* Ir2 Tl1 U2 [P4/mbm]: r²SCAN near-Fermi-level density of states (DOS, window half-width ≈ 0.4 eV) 1.281 states/eV per atom, electron spin polarization in an energy window around EF 49.62 %, maximum local spin moment 1.841 μ_B
* S5 Se1 Sn2 V1 [Cm], two-dimensional structure, 2 layers: rVV10 cleavage energy 0.36 J m-2
* Co3 Fe2 Si3 [Amm2]: GGA-PBEsol magnetic moment 0.20 μ_B/atom
* Bi1 Ga2 Ge1 [I4̄2d], neutral Ge vacancy (V_Ge), 32-atom cell, from the pure elements: GGA-PBEsol defect formation enthalpy ΔHf 1.47 eV
* Ta12GeSe23 [P31m]: SG4 near-Fermi-level density of states (DOS, window half-width ≈ 0.4 eV) 0.651 states/eV per atom
* La1 Rh2 Zn5(010) [Immm], 11.2 Å film: r2SCAN+D3(BJ) surface energy 1.41 J m-2
* Ir2 La5 Sn1 [Fmmm]: vdW-DF-cx near-Fermi-level density of states (DOS, window half-width ≈ 0.4 eV) 0.963 states/eV per atom
* Fe8 La1 Ni1 Y2 [R3m]: BEEF-vdW magnetic moment 1.39 μ_B/atom